Computed values

TaZnF6 in R-3m was studied in HSE06, where its computed smallest direct band-gap energy Eg,dir equals 4.92 eV and its crystal density equals 3.47 g cm⁻³.

TlNaTe2 in I4/mcm was studied in r2SCAN+rVV10, where its formation energy from the elements equals -0.51 eV/atom.

MoHfSi in F-43m was studied in r²SCAN, where its hyperbolic bandwidth equals 0.00 eV, its CIELAB chroma C*ab equals 23, its CIELAB lightness equals 89, its colour coordinate a* equals -8, its b* equals 22 and its smallest eigenvalue of the plasma frequency tensor equals 2.82 eV.

Al2MgTe2Se2 in R-3m was studied in r2SCAN+rVV10, averaged at 300 K, where its mean hole effective mass mh* equals 2.11 m_0.

SBrCl3 in Pc was studied in r2SCAN+rVV10, where its average volume per atom equals 26.6 A^3/atom.

Sn2P2Se6 in P21/c was studied in r2SCAN+rVV10, where its computed Kane energy EP of the lowest direct interband transition equals 0.29 eV.

HgPdLa in P-62m was studied in linear response in PBEsol, where its electron-phonon mass enhancement parameter λ equals 0.47.

Al2ZnSc in P4/mmm was studied in r²SCAN, where its ω_log (r2SCAN) equals 23.1 meV and its λep⟨(ħω)²⟩ with the r²SCAN functional equals 144 meV².

Within r2SCAN+rVV10, Sr2LaN2 in P-3m1 is found to have a net magnetization of 0.00 μB/atom.

Within r2SCAN, from the optical spectrum, Pd4GaAl5 in P-3m1 is found to have a plasma frequency ωp of the free electrons of 5.76 eV.

Within r²SCAN, TaReS in P4/nmm is found to have a net magnetization of 0.00 μB/atom.

Pd2CdGa in P4/mmm was studied in anisotropic Eliashberg theory in PBEsol, where its anisotropic Eliashberg Tc equals 0.1 K.

ZnBi2O3Cl2 in Pnma was studied in r²SCAN, where its ion-clamped dielectric constant equals 4.23.

Within r²SCAN, LiOCN in R3m (remark: without LO-TO splitting) is found to have an ω_max(Γ) of 2288 cm⁻¹.

Ge2SbSeBr2 in P-3m1 was studied in HSE06+D3, where its average volume per atom equals 26.7 A^3/atom.

Within HSE06, calcite-type ScBO3 is found to have a computed smallest direct band-gap energy Eg,dir of 6.34 eV.

MgCd2TeO6 in P21/c (temperature: 300) was studied in Boltzmann equation in PET-MAD, on a structure that the potential relaxed and DFT didn't, where its isotropic average of the lattice thermal conductivity κl at 300 K from MLP-based BTE calculations equals 3.56 W/m-K, its phonon thermal conductivity in the direction of highest conductivity at 300 K from Boltzmann transport calculations with an ML potential equals 3.92 W/m-K, its smallest eigenvalue of κ_lat (ML potential, phonon BTE, T = 300 K) equals 3.02 W/m-K, its anisotropy factor κ_lat(max)/κ_lat(min) at T = 300 K from the BTE with MLIP force constants equals 1.30, its orientation-averaged phonon thermal conductivity at 300 K excluding phonon-isotope scattering (BTE with MLIP force constants) equals 3.59 W/m-K and its phonon ⟨Γ/ω⟩ at 300 K (MLIP, BTE) equals 2.9 %.

Within r²SCAN, TaRbB6O12 in R-3c is found to have an average volume per atom of 11.8 A^3/atom.

Within a learned potential, which relaxed it where DFT didn't, Ge2P in F-43m is found to have a relaxed volume (MLIP only) of 21.33 A^3/atom, a ΔEf (MLIP-only relaxation) of 0.052 eV/atom and a ΔE_hull from MLFF-only structural relaxation of 69 meV atom⁻¹.

DyS2 in P4/nmm was studied in r²SCAN, where its formation energy from the elements equals -1.94 eV/atom.

Within r²SCAN, MgS2C2N2 in P21/c is found to have an average volume per atom of 17.1 A^3/atom.

As measured, Cu2GeS3 (Cc) has a formation enthalpy of -213.7 kJ/mol (298 K, EMF). monoclinic Cu2GeS3 in Cc (no spin) was studied in HSE06, where its formation energy from the elements equals -0.43 eV/atom.

Within r2SCAN+rVV10, Ti2CH2 in P-3m1 is found to have a computed energy band gap of 0.00 eV.

InBr in Fm-3m was studied in optB86b-vdW, where its net magnetization equals 0.00 μB/atom.

ScCsO2 in Pna21 (gap: HSE06, wavelength: 589, thickness: 500) was studied in r2SCAN+rVV10 with independent particles and HSE06's gap, where absorption reaches 1 per μm (remark: 0.76 eV above the gap), where its threshold energy hν for an absorption coefficient of 1 per micron equals 6.07 eV.

Within r²SCAN, CuPd2LiH in P4/mmm is found to have an average volume per atom of 11.4 A^3/atom.

Na2PdH2 in I4/mmm was studied in r²SCAN, where its ρ(300 K) for 8 nm × 8 nm wire from r2SCAN equals 67.1 μΩ cm.

HfVAl5Si in Pmm2 was studied in PBE, from the Fermi surface, where its mean plasma frequency equals 1.98 eV.

NaNdO2 in I41/amd was studied in HSE06 (remark: 4f levels left out), where its computed energy band gap equals 5.01 eV.

Within r²SCAN, Tl2Hg2K in I4/mmm is found to have a formation energy from the elements of -0.15 eV/atom.

Cu4RbTeS2 in P4/mmm was studied in r²SCAN, where its electron-phonon resistivity at 300 K along the direction of highest conductivity equals 29.49 μΩ cm, its maximum-to-minimum directional resistivity ratio equals 18.62, its phonon-limited resistivity at 77 K from the Ziman formula (r2SCAN) equals 8.38 μΩ cm, its temperature coefficient of resistivity (TCR) due to electron-phonon scattering at 300 K, calculated with r2SCAN equals 0.35 % per K, its r2SCAN Drude scattering time τ at 300 K equals 17.1 fs and its r2SCAN plasma frequency equals 2.58 eV.

AlGaP2S8 in P222 was studied in HSE06, where its computed smallest direct band-gap energy Eg,dir equals 3.85 eV.